r2SCAN+D4 gives substitutional silver on the copper site in copper(III) fluoride (#182) (substitution level 1/6) a calculated E_gap (HOMO-LUMO) of 0.000 eV. hybrid DFT (HSE06) predicts that neutral antisite indium on the tellurium sublattice (next to 2 In, 1 La and 3 Sr) in Sr2LaInTe4 (#10) (32 atoms/cell) has a calculated E_gap (HOMO-LUMO) of 0.000 eV. r2SCAN+rVV10 gives substitutional rhenium on the antimony site in SnSb2Te4 (#166) (substitution level 1/8) a calculated E_gap (HOMO-LUMO) of 0.000 eV. DFT-LDA gives Ge23Se (#1) (two dopants in close proximity) a calculated E_gap (HOMO-LUMO) of 0.000 eV. DFT (PBEsol) predicts that substitutional sulfur on the arsenic site (site 2 of 4) in Al3B3As4Sb2 (#156) (substitution level 1/12) has a calculated E_gap (HOMO-LUMO) of 0.000 eV. r2SCANh gives Cd3Hg3S4Se2 (P3m1) a calculated E_gap (HOMO-LUMO) of 0.690 eV. DFT (PBEsol) predicts that In4PAsSb2 (#156) has a calculated E_gap (HOMO-LUMO) of 0.000 eV. r2SCAN+rVV10 predicts that neutral antisite tin on the sulfur sublattice (site 1 of 3) in Sn3GeS3Se5 (#156) (48 atoms/cell) has a calculated E_gap (HOMO-LUMO) of 0.000 eV.